Calculated properties

crystal  space group  method  ρ$_{calc}$ [g/cc]  decomposition energy (negative if stable) [meV atom⁻¹]
barium manganese titanium oxide (Ba$_2$MnTiO$_5$)  #46  r²SCAN+U  5.75  44
Cu$_2$Mg(PO$_4$)$_2$  #2  r²SCAN+U  4.05  23